## Sr5Sn2, (001) film, around 8 angstroms thick, outermost tin swapped out for lead
LDA results
work function: 2.32 eV

## Mo2RuNi in I4/mmm, (100) surface, 3.8 Å film
r2SCAN results
work function: 4.33 eV

## (100)-oriented tetragonal CaScSb surface in I4/mmm, t_film = 6.7 Å
r2SCAN results
work function: 3.24 eV

## (110)-oriented tetragonal Mg4ZrAg5 surface in P4/mmm, t_film = 9.0 Å
r²SCAN+SOC results
work function: 3.98 eV

## Ti5Rh4Pd in P4/mmm, (101) surface, 11.5 Å film
r²SCAN+D3(BJ) results
work function: 3.85 eV

## (100)-oriented tetragonal Hf2Co2In surface in P4/mbm, t_film = 10.6 Å
r2SCAN results
work function: 3.65 eV

## Ru2RhCoAl4 in R3m, (11-20) surface, 10.4 Å film
r2SCAN results
work function: 4.74 eV

## (001)-oriented orthorhombic Sr2Sn surface in Pnma, t_film = 5.0 Å
SOGGA results
work function: 1.96 eV

## (110)-oriented monoclinic Y8FeGa2 surface in C2/m, t_film = 9.5 Å
MS0 results
work function: 3.10 eV

## ScZr3In3, (0001) film, about 12 Å thick, orientation given in the ordered crystal's axes, with gallium in place of the outermost indium
HISS results
remark: doubtful: this k-mesh is coarse for a metal
work function: 3.84 eV

## monoclinic PtV2S6 in C2/m, sheet, 2 layers thick
MGGAC results
work function: 5.88 eV

## (100)-oriented orthorhombic Zr3Ni surface in Cmcm, t_film = 8.0 Å
HSEsol results
work function: 3.32 eV

## (010)-oriented triclinic Au2GeBi2 surface in P-1, t_film = 6.0 Å
PBEsol results
work function: 4.28 eV

## (11-20)-oriented rhombohedral Ti4Ru surface in R-3m, t_film = 4.4 Å
r2SCAN results
work function: 4.21 eV

## (11-20)-oriented hexagonal TiIrGe surface in P-6m2, t_film = 4.2 Å
PBEsol results
work function: 4.57 eV

## (100)-oriented tetragonal Ti2Co2Cu surface in P4/mbm, t_film = 10.0 Å
r²SCAN+rVV10 results
work function: 4.02 eV

## (0001)-oriented hexagonal BaAu3Bi3 surface in P6_3/m, t_film = 12.0 Å
HSE06 results
work function: 3.69 eV

## (10-10)-oriented trigonal CaMgPt2Al2 surface in P-3m1, t_film = 3.8 Å
MS-B86bl results
remark: doubtful
work function: 4.33 eV

## (001)-oriented cubic Ba2P surface in Fd-3m, t_film = 13.1 Å
HSE06 results
work function: 2.27 eV

## (100)-oriented monoclinic Mg2Zn3Al2 surface in C2/m, t_film = 9.1 Å
optB88-vdW results
work function: 4.13 eV

## Ta2Rh3 in Fdd2, (010) surface, 6.6 Å film
HSE12s results
work function: 4.47 eV

## (10-10)-oriented trigonal Sc3AgIn2 surface in P-3m1, t_film = 4.3 Å
PBEsol results
work function: 3.58 eV

## (110)-oriented tetragonal Zr2TiCu surface in P4/mmm, t_film = 6.5 Å
r2SCAN results
work function: 3.83 eV

## VNi5, (110) film, about 9 Å thick ({311} on the underlying cubic axes), with Cu for the outermost Ni
PBEsol results
work function: 4.68 eV

## (100)-oriented tetragonal Ta4Nb4Mo surface in I4/mmm, t_film = 9.8 Å
PBEsol results
work function: 3.81 eV

## (110)-oriented tetragonal PtAu4Cu5 surface in P4/mmm, t_film = 7.9 Å
HSE06 results
work function: 4.79 eV

## RhAu4 in I4/m, (101) surface, 10.2 Å film
HSEsol results
work function: 5.39 eV

## HgTl, (110) film, around 11 angstroms thick, outermost mercury swapped out for magnesium
HSE03 results
work function: 3.70 eV

## (101)-oriented tetragonal La2NiAl4Ge2 surface in I4/mmm, t_film = 12.4 Å
PBEsol results
work function: 3.53 eV

## Ru in R-3m, (11-20) surface, 5.4 Å film
r²SCAN+SOC results
work function: 4.51 eV
observed: Ru (P63/mmc): work function 4.8 eV (polycrystal, preferred literature value)

## (11-20)-oriented rhombohedral VSnO2 surface in R-3m, t_film = 9.1 Å
HSE03 results
remark: doubtful: this k-mesh is coarse for a metal
work function: 3.90 eV

## Zr2PdAl, (110) film, around 11 angstroms thick, outermost aluminum swapped out for indium
PBEsol results
work function: 4.02 eV